DFT results

According to AMSET without the carriers' screening of phonons (r2SCAN's bands fitted to HSE06's, with spin-orbit coupling), YGeSbTe4 in P2_1/m, monoclinic has a μp from AMSET at 900 K and 10¹⁹ holes/cm³ of 7 cm2/V·s.